Calculated properties

Calculations on dizirconium silicide (space group Pnma, orthorhombic) with rMS-RPBEl (remark: doubtful: it includes the strain energy of another functional's geometry) yield an E_form of -0.67 eV atom⁻¹. In the lab, Zr2Si (I4/mcm) shows a formation enthalpy of -210 kJ/mol (298 K).
Calculations on Hg2Cd5Te7 (space group R3m, rhombohedral) with DFT-HSE06 yield a calculated band gap of 0.82 eV.
Calculations on AlAg5Mn (space group P4/mmm, tetragonal) with DFT-PBEsol yield an E_form of 0.18 eV atom⁻¹.
With PET-OMAD-S (machine-learned potential), we obtain for Au7Ge (space group Fm-3m) a lowest optical phonon frequency at Γ (imaginary shown as negative) of -28.51 cm⁻¹.
With OFR2, we obtain for C5H6N2O5 (space group P-1, triclinic) (remark: doubtful: it includes the strain energy of another functional's geometry) an E_form of -0.65 eV atom⁻¹.
With r2SCAN+D3(BJ), we obtain for C6H9N3S2 (space group P21, monoclinic) a cell volume per atom of 11.3 Å^3/atom.
Calculations on TaZr2C2 (space group C2/c, monoclinic) with DFT-r2SCAN yield an incompressibility of 190 GPa.
With DFT-PBEsol, we obtain for Cr2IrSbO8 (space group Cmmm, orthorhombic) a cell volume per atom of 10.4 Å^3/atom.
With DFT-r2SCAN, we obtain for face-centered cubic ruthenium metal (+1% biaxial strain in the (111) plane) a D(E) averaged from about 0.2 eV below to about 0.2 eV above E_F of 1.059 states/eV per atom, a mean Fermi speed of 6.958 10⁵ m/s, a strain energy E_s of 5.942 meV/atom and a mean in-plane stress (negative in compression) of 6.922 GPa.
Calculations on YHI2 (space group P63/mmc, hexagonal) with r2SCAN-L (remark: doubtful: it includes the strain energy of another functional's geometry) yield an E_form of -1.44 eV atom⁻¹.
Calculations on SnCdLi2 (space group F-43m, cubic) (on the lattice of Li2MgSn) with DFT-r2SCAN yield a D(E) averaged from about 0.2 eV below to about 0.2 eV above E_F of 0.049 states/eV per atom.
Calculations on Al4Co2TaTi (space group Pmm2, orthorhombic) with PET-OMat-S (machine-learned potential) yield an incompressibility of 139 GPa.